Calculated properties

reaction Al(EtCp)I* → AlI* + (EtCp)* on Al/Ir-terminated IrAl(110) by r2SCAN+rVV10//rev-vdW-DF2 (remark: this method puts whole depositions too far uphill) → energy of reaction with all species adsorbed separately 0.22 eV
hexagonal gallium(III) nitride, native N interstitial, q = -1 by r²SCAN (remark: such values missed their lab check) → N 1s EB(defective) − EB(pristine) in the initial-state picture for an atom 0.0 Å from the defect centre -1.20 eV, N 1s EB(defective) − EB(pristine) in the initial-state picture for an atom 1.4 Å from the defect centre -1.46 eV, initial-state chemical shift of the N 1s binding energy with respect to the defect-free host, averaged over 2 atoms located 2.7 Å from the center of the defect -0.81 eV, initial-state chemical shift of the N 1s binding energy with respect to the defect-free host, averaged over 3 atoms located 3.0 Å from the center of the defect -0.43 eV, initial-state chemical shift of the N 1s binding energy with respect to the defect-free host, averaged over 2 atoms located 3.3 Å from the center of the defect -0.21 eV, N 1s EB(defective) − EB(pristine) in the initial-state picture for an atom 3.7 Å from the defect centre -0.36 eV
baddeleyite (zirconium dioxide), Mn substituting for Zr, minimum-energy configuration at every charge state by HSE (remark: the supercell may bias an open shell's anisotropy; not checked against measurements) → lowest principal value of the defect elastic dipole, q = -1, Fermi energy at the valence-band maximum (expansion positive) -6.6 eV, middle of the three eigenvalues of the elastic dipole P, charge state q = -1, Fermi level pinned at the VBM, P > 0 for expansion 0.0 eV, highest elastic dipole principal value for the defect with charge -1, Fermi level at the top of the valence band (expansion positive) 1.3 eV
IrF6* + SiI3* → IrF5* + SiFI3* on the Si-terminated IrSi(011) surface (b < a < c) by optB88-vdW//rev-vdW-DF2 (remark: the same calculation in rev-vdW-DF2 missed its lab check; only an estimate, as no saddle converged) → ΔE‡ from the separately adsorbed reactants 3.27 eV
bare Cu(111) surface, C atom (bonded to 2 H, O and C; one of 2 alike) of intact adsorbed ethylene glycol, coverage = 1.14/nm2 by r2SCAN ΔSCF on r2SCAN+rVV10 geometries (remark: not checked against measurements) → core-level C 1s binding-energy shift (relative to C bonded to 2 H, O and C in gaseous glycol, after adding the adsorbate-free surface's work function) -1.51 eV, initial-state part of the C 1s shift (relative to C bonded to 2 H, O and C in gaseous glycol, after adding the adsorbate-free surface's work function) 0.91 eV, final-state (screening) part of the C 1s shift (relative to C bonded to 2 H, O and C in gaseous glycol, after adding the adsorbate-free surface's work function) -2.42 eV
zinc-blende GaAs [F-43m], B on Ga's site next to interstitial H, charge 0, C3v symmetry, atom: the defect's B, with 1 H and 3 As as neighbours by r²SCAN → Einstein frequency along the stiffest axis (all other atoms fixed) 719 cm-1, Einstein-oscillator wavenumber ν̃_E for one atom vibrating along its second-stiffest axis in an otherwise rigid lattice 521 cm-1, Einstein-oscillator wavenumber ν̃_E for one atom vibrating along its axis of smallest force constant in an otherwise rigid lattice 520 cm-1
MgAl2O4 (amorphous), reaction Al-O + H2O → Al-OH + H-O of one molecule with one Al-O bond, at a single typical bond 1.91 Å long, where the attacked aluminum has 6 Al–O bonds and the leaving oxygen has 3 O–Al and 1 O–Mg bonds, the reacting one at 91°, 95° and 166° to the others by rev-vdW-DF2 on r2SCAN+rVV10 geometries (remark: the same calculation in r2SCAN+rVV10 missed its lab check on reaction energies; a learned potential made the glass; other bonds change too; the search is unsure in glasses with a metal) → reaction energy relative to the gas-phase molecule and the pristine glass (negative = exothermic) 0.05 eV
HfClI + Cl⁻ channel of DEA to gaseous HfCl2I by CCSD(T)//ωB97X-D3(BJ) (remark: not checked against measurements) → minimum energy thermochemically required for the reaction at 0 K 1.61 eV
OH-terminated disordered RuO2 layer on Ru(0001) at 3.8 OH/nm², modelling native ruthenium oxide, reaction [C2H3O2]* + Hf(NMe2)4 → NMe2* + [C2H3O2]Hf(NMe2)3* (Hf(NMe2)4 = tetrakis(dimethylamido)hafnium) at a full inhibitor layer of acetic acid (bound by AcOH + OH* → C2H3O2* + H2O; 3.8 per nm²), supercell area of 1.57 nm² by optB88-vdW//r2SCAN+rVV10 (remark: not checked against measurements; its electronic state is in doubt; one patch of a glass that a learned potential made; other bonds change too) → ΔE_rxn (separated reactants → adsorbed products) -1.71 eV
face-centered cubic iridium, cell and coordinates from the r²SCAN meta-GGA by HSE → average carrier speed at the Fermi level 10.3 ×10⁵ m/s
monoclinic IGZO [P2/m], O-Hf pair (O(i)–Hf(In)), Ga and Zn ordered in rows, charge 0, spin 1/2, on the In site with 6 O at a mean 2.19 Å, about Cs symmetry, nucleus: In with 6 O at 2.08 to 2.31 Å, 2.08 Å from the atom with the most spin, mean of 2 alike by HSE (remark: this charge is never the stable one) → quadrupolar coupling constant CQ of ¹¹⁵In 242 MHz, quadrupole asymmetry parameter 0.59, spin density integrated over the atom's Voronoi cell -0.004 electrons, PAW-sphere s spin population of the atom -0.004 electrons, local p-channel spin population (PAW-sphere projection) -0.003 electrons, d contribution to the site's PAW-sphere spin magnetisation 0.001 electrons
MoH2Cp adsorbed on Si-terminated tetragonal MoSi2(112) by rev-vdW-DF2 (remark: this method missed its lab check; some starts fell apart, so it may be short-lived) → formation energy relative to Mo(s), CH4(g) and H2(g) 4.09 eV